{"compound": "orthorhombic zirconium pentatelluride (ZrTe5)", "space_group": "Cmcm, orthorhombic", "method": "r2SCAN+rVV10", "remark": "doubtful: it includes the strain energy of another functional's geometry", "formation enthalpy [eV atom⁻¹]": -0.57}
{"compound": "rhombohedral Nb5CN4", "space_group": "R-3m, rhombohedral", "method": "DFT (PBEsol)", "formation enthalpy [eV atom⁻¹]": -1.10}
{"compound": "monoclinic Ag4Au5Cu", "space_group": "P2/m, monoclinic", "method": "r2SCAN+rVV10", "formation enthalpy [eV atom⁻¹]": -0.06}
{"compound": "tetragonal SrZnTi2N4", "space_group": "P4mm, tetragonal", "method": "DFT (r2SCAN)", "formation enthalpy [eV atom⁻¹]": -1.16}
{"compound": "CrCo3", "space_group": "P63/mmc", "method": "MACE-MPA-0 (machine-learned potential)", "formation enthalpy [eV atom⁻¹]": 0.02}
{"compound": "monoclinic GeSnO4", "space_group": "C2, monoclinic", "method": "DFT (LDA)", "remark": "doubtful: it includes the strain energy of another functional's geometry", "formation enthalpy [eV atom⁻¹]": -1.66}
{"compound": "orthorhombic Co5PtPdNi3", "space_group": "Amm2, orthorhombic", "method": "hybrid DFT (HSE06)", "remark": "doubtful: it includes the strain energy of another functional's geometry", "formation enthalpy [eV atom⁻¹]": -0.20}
{"compound": "orthorhombic Ti3W", "space_group": "Immm, orthorhombic", "method": "DFT (r2SCAN)", "formation enthalpy [eV atom⁻¹]": 0.03}
{"compound": "tetragonal Ag2Zn5Al", "space_group": "I4/mmm, tetragonal", "system": "initial symmetry I4/mmm", "method": "DFT (PBEsol)", "formation enthalpy [eV atom⁻¹]": 0.00}
{"compound": "triclinic Pt4PdNi7", "space_group": "P-1, triclinic", "method": "BEEF-vdW", "remark": "doubtful: it includes the strain energy of another functional's geometry", "formation enthalpy [eV atom⁻¹]": 0.00}
{"compound": "Co3Rh5", "space_group": "P4/mmm", "method": "DFT (r2SCAN)", "remark": "doubtful", "formation enthalpy [eV atom⁻¹]": 0.02}
{"compound": "orthorhombic Rh2Ni3", "space_group": "Immm, orthorhombic", "method": "BEEF-vdW", "remark": "doubtful: it includes the strain energy of another functional's geometry", "formation enthalpy [eV atom⁻¹]": 0.08}
{"compound": "BaMgSbH", "space_group": "P4/nmm", "method": "DFT (PBEsol)", "formation enthalpy [eV atom⁻¹]": -0.75}
{"compound": "rhombohedral Ca2TaSnO6", "space_group": "R3, rhombohedral", "method": "hybrid DFT (HSE06)", "remark": "doubtful: it includes the strain energy of another functional's geometry", "formation enthalpy [eV atom⁻¹]": -2.57}
{"compound": "tetragonal HgMgSeTe", "space_group": "P-4m2, tetragonal", "method": "DFT (r2SCAN)", "formation enthalpy [eV atom⁻¹]": -0.72}
{"compound": "monoclinic LiGe2P3", "space_group": "Cm, monoclinic", "method": "DFT (PBEsol)", "remark": "doubtful: it relaxed to a cell whose proportions differ from the given one's by over 8%", "formation enthalpy [eV atom⁻¹]": -0.09}